CoTa2F12 (space group P-1) was studied in r²SCAN+U+rVV10 (remark: without LO-TO splitting), where its highest phonon wavenumber at q = 0 (without LO–TO splitting) equals 736 cm⁻¹.

Within DFT-r2SCAN, NdEr3S6 (space group No. 11) is found to have a mean atomic volume of 23.1 Å3/atom.

Within HSE06 with spin–orbit coupling, electrons in the conduction band of ordered Ga0.5Al0.5N (space group No. 156) is found to have a Seebeck coefficient S at T = 600 K and doping concentration 1e+18 cm⁻³ of -408 uV/K, a Seebeck coefficient S at T = 600 K and doping concentration 1e+19 cm⁻³ of -217 uV/K and a Seebeck coefficient S at T = 600 K and doping concentration 1e+20 cm⁻³ of -72 uV/K.

Within DFT-r2SCAN, NaLi3Si6 (space group Pnma) (remark: without LO-TO splitting) is found to have a highest phonon wavenumber at q = 0 (without LO–TO splitting) of 457 cm⁻¹.

Within DFT-HSE06, ZnNi9O10 (space group P-1) is found to have an electronic dielectric constant of 5.02, a real part of the refractive index of 2.24, a Δn of 0.005, a below-bandgap Fresnel reflectance of 0.147 and a clamped-ion polarisability of 25.2 Å³ per formula unit.

Electrons in the conduction band of lithium decahydrodecaborate (space group No. 181) was studied in r²SCAN with spin–orbit coupling, where its maximum power factor per unit relaxation time (PF/τ) at 300 K equals 5.7 ×10¹⁰ W/(m K² s), its maximum power factor per unit relaxation time (PF/τ) at 600 K equals 5.9 ×10¹⁰ W/(m K² s) and its maximum power factor per unit relaxation time (PF/τ) at 900 K equals 5.4 ×10¹⁰ W/(m K² s).

infinite-layer SrFeO2 was studied in r²SCAN+U, where its average on-site IFC (Sr) equals 118 N/m, its average on-site IFC (Fe) equals 186 N/m and its average on-site IFC (O) equals 136 N/m.

Ba2LaGaS5 (space group No. 2) was studied in r²SCAN+rVV10, where its mean atomic volume equals 27.4 Å3/atom.

Mobile holes (h⁺) in magnesium fluosilicate (space group No. 148) was studied in r²SCAN with spin–orbit coupling (remark: The holes are so heavy that they may hop rather than move in bands, which the calculation assumes), where its Seebeck coefficient S at T = 300 K and doping concentration 1e+18 cm⁻³ equals 856 uV/K, its Seebeck coefficient S at T = 300 K and doping concentration 1e+19 cm⁻³ equals 658 uV/K, its Seebeck coefficient S at T = 300 K and doping concentration 1e+20 cm⁻³ equals 460 uV/K and its Seebeck coefficient S at T = 300 K and doping concentration 1e+21 cm⁻³ equals 267 uV/K.

Within r²SCAN with spin–orbit coupling, holes in CaNb2F12 (space group C2) (remark: The holes are so heavy that they may hop rather than move in bands, which the calculation assumes) is found to have a maximum power factor per unit relaxation time (PF/τ) at 300 K of 3.7 ×10¹⁰ W/(m K² s), a maximum power factor per unit relaxation time (PF/τ) at 600 K of 4.0 ×10¹⁰ W/(m K² s) and a maximum power factor per unit relaxation time (PF/τ) at 900 K of 4.2 ×10¹⁰ W/(m K² s).

Within DFT-r2SCAN, ordered RuAs1.5P0.5 (space group No. 6) (remark: signs depend on the cell's orientation) is found to have a piezoelectric stress coefficient e11 of -0.04 C m⁻², a piezoelectric stress coefficient e12 of -0.09 C m⁻², a piezoelectric stress coefficient e13 of -0.05 C m⁻², a piezoelectric stress coefficient e15 of 0.00 C m⁻², a piezoelectric stress coefficient e24 of -0.07 C m⁻² and a piezoelectric stress coefficient e26 of -0.11 C m⁻².

Within HSE06 with spin–orbit coupling, holes in Ta2O5 (space group Pbam) (remark: The holes are so heavy that they may hop rather than move in bands, which the calculation assumes) is found to have a maximum power factor per unit relaxation time (PF/τ) at 300 K of 9.2 ×10¹⁰ W/(m K² s), a maximum power factor per unit relaxation time (PF/τ) at 600 K of 17 ×10¹⁰ W/(m K² s) and a maximum power factor per unit relaxation time (PF/τ) at 900 K of 21 ×10¹⁰ W/(m K² s).

Within r²SCAN+rVV10, Sr3TaP3O (space group No. 62) (T = 600 K) is found to have a κ_L along a in a single 100 nm grain of 1.6 W/(m·K), a lattice thermal conductivity along the b axis within a single 100 nm grain of 1.8 W/(m·K) and a lattice thermal conductivity along the c axis within a single 100 nm grain of 1.0 W/(m·K).

Pb3SnTe4 (space group Pmn21) was studied in DFT-r2SCAN, where its refractive index for light polarized along the a axis equals 3.093, its refractive index for light polarized along the b axis equals 3.617 and its refractive index for polarisation parallel to the c-axis equals 4.555.

Within r²SCAN+U, delafossite CuCoO2 is found to have an ε_s of 10.7.

Within r²SCAN with spin–orbit coupling, ordered Hg0.5Zn0.5S (space group No. 122) (remark: The undoped crystal's own electrons and holes change the coefficient by 10 μV/K or more up to 10¹⁸ per cm³ at 900 K, and the second set's often at heavier doping and lower temperature too. Those values hang on the gap, and on giving electrons and holes the same relaxation time. r2SCAN usually makes a gap too narrow. HSE06 gives these bands a gap of 1.62 eV) is found to have a σ_a/τ (undoped, 600 K) of 0.00037 ×10¹⁸ per Ω m s, a σ_a/τ (undoped, 900 K) of 0.017 ×10¹⁸ per Ω m s, a c-axis electrical conductivity per relaxation time σ/τ of the undoped material at 600 K of 0.00036 ×10¹⁸ per Ω m s and a c-axis electrical conductivity per relaxation time σ/τ of the undoped material at 900 K of 0.016 ×10¹⁸ per Ω m s.

BaIn2Si3O10 (space group No. 11) was studied in DFT-r2SCAN, where its Fröhlich coupling constant α for electrons equals 2.30, its electron polaron binding energy equals 131 meV, its polaron effective mass m*_p (electron) equals 0.68 m_e and its average ħω_LO equals 55 meV.

Electrons in the conduction band of Cu3NbTe3S (space group No. 160) was studied in HSE06 with spin–orbit coupling, where its Seebeck coefficient S at T = 900 K and doping concentration 1e+18 cm⁻³ equals -733 uV/K, its Seebeck coefficient S at T = 900 K and doping concentration 1e+19 cm⁻³ equals -538 uV/K, its Seebeck coefficient S at T = 900 K and doping concentration 1e+20 cm⁻³ equals -340 uV/K and its Seebeck coefficient S at T = 900 K and doping concentration 1e+21 cm⁻³ equals -150 uV/K.

Sr6CdZr(BO3)6 (space group R-3) was studied in DFT-r2SCAN, where its Fröhlich coupling constant α for electrons equals 4.19, its electron polaron binding energy equals 236 meV, its polaron effective mass m*_p (electron) equals 3.0 m_e, its Fröhlich coupling constant α for holes equals 8.74 and its average ħω_LO equals 53 meV.

tungsten sulfide selenide (space group No. 164) was studied in r²SCAN with spin–orbit coupling (remark: The undoped crystal's own electrons and holes change the coefficient by 10 μV/K or more up to 10¹⁸ per cm³ at 900 K, and the second set's often at heavier doping and lower temperature too. Those values hang on the gap, and on giving electrons and holes the same relaxation time. r2SCAN usually makes a gap too narrow. HSE06 gives these bands a gap of 1.33 eV), where its a-axis Seebeck coefficient α_a (undoped, T = 600 K) equals -101 uV/K, its a-axis Seebeck coefficient α_a (undoped, T = 900 K) equals -77 uV/K, its undoped c-axis Seebeck coefficient at 600 K equals -560 uV/K and its undoped c-axis Seebeck coefficient at 900 K equals -464 uV/K.

CuAl2AsSe2 (space group No. 119) was studied in DFT-r2SCAN, where its direction-averaged coefficient of linear thermal expansion (CLTE) at 300 K equals 7.2 ppm/°C, its mean coefficient of linear thermal expansion from 300 to 1000 K equals 8.0 ppm/°C, its fully quasi-harmonic thermal expansion coefficient at 300 K equals 7.5 ppm/°C, its mode-averaged Grüneisen parameter ⟨γ⟩ at T = 300 K equals 0.92, its rate of pressure rise with temperature at constant volume at 300 K equals 1.6 MPa/K and its volumetric expansion from zero-point vibrations relative to the static lattice equals 0.47 % of volume.

Within r²SCAN+rVV10, SrLa2Se4 (space group No. 122) is found to have an average on-site IFC (Sr) of 78 N/m, an average on-site IFC (La) of 102 N/m and an average on-site IFC (Se) of 85 N/m.

Within r²SCAN with spin–orbit coupling, ordered Ba0.5Ca0.5As (space group No. 187) (remark: The undoped crystal's own electrons and holes change the coefficient by 10 μV/K or more up to 10¹⁸ per cm³ at 300 K, up to 10¹⁹ at 600 K and up to 10²⁰ at 900 K, and the second set's often at heavier doping and lower temperature too. Those values, of which some even have their sign reversed, hang on the gap, and on giving electrons and holes the same relaxation time. r2SCAN usually makes a gap too narrow. HSE06 gives these bands a gap of 0.44 eV) is found to have a σ/τ at zero doping and T = 300 K of 0.084 ×10¹⁸ per Ω m s, a σ/τ at zero doping and T = 600 K of 0.93 ×10¹⁸ per Ω m s and a σ/τ at zero doping and T = 900 K of 2.8 ×10¹⁸ per Ω m s.

dilithium tartrate (space group No. 9) was studied in r²SCAN+rVV10 and r²SCAN (remark: signs depend on the cell's orientation), where its piezoelectric stress coefficient e11 equals 0.46 C m⁻², its piezoelectric stress coefficient e12 equals 0.23 C m⁻², its piezoelectric stress coefficient e13 equals 0.05 C m⁻², its piezoelectric stress coefficient e15 equals -0.03 C m⁻², its piezoelectric stress coefficient e24 equals -0.03 C m⁻² and its piezoelectric stress coefficient e26 equals 0.11 C m⁻².

Electrons in the conduction band of RuGa3 (space group No. 136) was studied in r²SCAN with spin–orbit coupling (remark: The undoped crystal's own electrons and holes change the coefficient by 10 μV/K or more up to 10¹⁸ per cm³ at 600 K and up to 10²⁰ at 900 K, and the second set's often at heavier doping and lower temperature too. Those values, of which some even have their sign reversed, hang on the gap, and on giving electrons and holes the same relaxation time. HSE06 gives these bands a gap of 0.80 eV), where its Seebeck coefficient S at T = 300 K and doping concentration 1e+18 cm⁻³ equals -525 uV/K, its Seebeck coefficient S at T = 300 K and doping concentration 1e+19 cm⁻³ equals -330 uV/K, its Seebeck coefficient S at T = 300 K and doping concentration 1e+20 cm⁻³ equals -163 uV/K and its Seebeck coefficient S at T = 300 K and doping concentration 1e+21 cm⁻³ equals -92 uV/K.

Electrons in the conduction band of sodium aluminum tetrafluoride (space group No. 63) was studied in r²SCAN with spin–orbit coupling, where its Seebeck coefficient S at T = 600 K and doping concentration 1e+18 cm⁻³ equals -513 uV/K, its Seebeck coefficient S at T = 600 K and doping concentration 1e+19 cm⁻³ equals -317 uV/K and its Seebeck coefficient S at T = 600 K and doping concentration 1e+20 cm⁻³ equals -138 uV/K.

Within r²SCAN with spin–orbit coupling, electrons in the conduction band of K2NaAlP2 (space group No. 72) is found to have a maximum power factor per unit relaxation time (PF/τ) at 300 K of 8.2 ×10¹⁰ W/(m K² s), a maximum power factor per unit relaxation time (PF/τ) at 600 K of 25 ×10¹⁰ W/(m K² s) and a maximum power factor per unit relaxation time (PF/τ) at 900 K of 42 ×10¹⁰ W/(m K² s).

Within r²SCAN with spin–orbit coupling, mobile holes (h⁺) in ordered Hg0.25Cd0.75Te (space group No. 121) (remark: The undoped crystal's own electrons and holes change the coefficient by 10 μV/K or more up to 10¹⁸ per cm³ at 600 K and up to 10¹⁹ at 900 K, and the second set's often at heavier doping and lower temperature too. Those values hang on the gap, and on giving electrons and holes the same relaxation time. r2SCAN usually makes a gap too narrow. HSE06 gives these bands a gap of 0.87 eV) is found to have a maximum power factor per unit relaxation time (PF/τ) at 300 K of 5.4 ×10¹⁰ W/(m K² s), a maximum power factor per unit relaxation time (PF/τ) at 600 K of 15 ×10¹⁰ W/(m K² s) and a maximum power factor per unit relaxation time (PF/τ) at 900 K of 30 ×10¹⁰ W/(m K² s).

Within DFT-r2SCAN, CuGa(SO4)2 (space group No. 12) is found to have an ε_s of 6.7.

Within DFT-r2SCAN, BaMnN3 (space group No. 63) (remark: has imaginary modes) is found to have a largest imaginary phonon frequency of -153 cm⁻¹.

ordered Mg0.5Cd0.5Se (space group No. 156) was studied in r²SCAN+rVV10 and r²SCAN (remark: signs depend on the cell's orientation), where its piezoelectric charge constant (d15) equals 11.5 pC/N, its piezoelectric charge constant (d22) equals -0.6 pC/N, its piezoelectric charge constant (d31) equals 4.5 pC/N and its piezoelectric charge constant (d33) equals -8.9 pC/N.

Electrons in the conduction band of GaRhS3 (space group No. 62) was studied in r²SCAN with spin–orbit coupling, where its Seebeck coefficient S at T = 900 K and doping concentration 1e+18 cm⁻³ equals -814 uV/K, its Seebeck coefficient S at T = 900 K and doping concentration 1e+19 cm⁻³ equals -616 uV/K, its Seebeck coefficient S at T = 900 K and doping concentration 1e+20 cm⁻³ equals -418 uV/K and its Seebeck coefficient S at T = 900 K and doping concentration 1e+21 cm⁻³ equals -224 uV/K.